{"compound": "Fm-3m Al(100) on 4H SiC(10-10)", "method": "r²SCAN+rVV10 with HSE06 band edges", "remark": "this method failed a lab check: a barrier's change between two metals on one substrate", "electron barrier [eV]": 1.62, "hole barrier [eV]": 1.52}
{"compound": "hexagonal Cd(10-11)/B1 CdO(100) interface", "method": "r²SCAN+rVV10 with HSE06 band edges", "remark": "this method failed a lab check: a barrier's change between two metals on one substrate", "electron barrier [eV]": -1.04, "hole barrier [eV]": 1.92}
{"compound": "Rh(111) on SrO(001) (rock salt structure)", "method": "r²SCAN+rVV10 with HSE06 band edges", "electron barrier [eV]": 2.46}
{"compound": "a-Ta0.7Sc0.3O1.6N0.4 gate dielectric on GaN", "method": "r²SCAN with hybrid band edges", "remark": "a learned potential made the glass; this method failed a lab check: barrier for electrons", "electron barrier [eV]": 1.18}
{"compound": "trigonal Ta2C(01-11)/rhombohedral LaCuO2(01-12) interface", "method": "r²SCAN+rVV10 with HSE06 band edges", "remark": "this method failed a lab check: a barrier's change between two metals on one substrate", "electron barrier [eV]": 1.68, "hole barrier [eV]": 2.13}
{"compound": "face-centered cubic Al(110)/rhombohedral BiFeO3(11-20) interface", "method": "r²SCAN+rVV10 with HSE06 band edges", "remark": "this method failed a lab check: a barrier's change between two metals on one substrate", "electron barrier [eV]": 0.741, "hole barrier [eV]": 2.64}
{"compound": "P4/mmm FePt(001) on Pnma Sr2Sn(001)", "method": "r²SCAN+rVV10 with HSE06 band edges", "remark": "this method failed a lab check: a barrier's change between two metals on one substrate", "electron barrier [eV]": 0.470, "hole barrier [eV]": 0.0577}
{"compound": "face-centered cubic Pt(100)/tetragonal Sr3Ti2O7(001) interface, coincidence cell 2", "method": "r²SCAN+rVV10 with HSE06 band edges", "remark": "this method failed a lab check: a barrier's change between two metals on one substrate", "electron barrier [eV]": 1.03, "hole barrier [eV]": 2.42}
{"compound": "L12-ordered CuAu3(100)/monoclinic Al2O3(100) interface", "method": "r²SCAN+rVV10 with HSE06 band edges", "remark": "this method failed a lab check: a barrier's change between two metals on one substrate", "electron barrier [eV]": 2.24, "hole barrier [eV]": 4.40}
{"compound": "Ti3SiC2/GaP(001) Schottky junction", "method": "r²SCAN with HSE06 band edges", "remark": "this method failed a lab check: a barrier's change between two contacts on one III–V crystal; this method failed a lab check: a barrier's change between two nitrides or other such compounds on Si or Ge", "electron barrier [eV]": 0.967, "hole barrier [eV]": 1.27}
{"compound": "Pd(001) on YF3(010) (β-YF3 structure)", "method": "r²SCAN+rVV10 with HSE06 band edges", "electron barrier [eV]": 4.20}
{"compound": "rhombohedral trifluoride-structured AlF3(11−20) covered by Cr(110)", "method": "r²SCAN+rVV10 with HSE06 band edges", "electron barrier [eV]": 3.33}
{"compound": "I4/mcm Mo5Si3(101) on Pnnm FeP2(010)", "method": "r²SCAN+rVV10 with HSE06 band edges", "remark": "this method failed a lab check: a barrier's change between two metals on one substrate", "electron barrier [eV]": 0.314, "hole barrier [eV]": 1.30}
{"compound": "P-6m2 MoP(0001) on Fd-3m Mg2GeO4(111)", "method": "r²SCAN+rVV10 with HSE06 band edges", "remark": "this method failed a lab check: a barrier's change between two metals on one substrate", "electron barrier [eV]": 2.12, "hole barrier [eV]": 3.13}
{"compound": "La-terminated X1 oxyorthosilicate-structured La2SiO5(010) covered by Pt(111)", "method": "r²SCAN+rVV10 with HSE06 band edges", "electron barrier [eV]": 3.36}
{"compound": "Gd/ZnTe(001) Schottky junction", "method": "r²SCAN with HSE06 band edges", "remark": "this method failed a lab check: a barrier's change between two contacts on one III–V crystal; this method failed a lab check: a barrier's change between two nitrides or other such compounds on Si or Ge; 4f levels left out", "electron barrier [eV]": 1.06, "hole barrier [eV]": 0.900}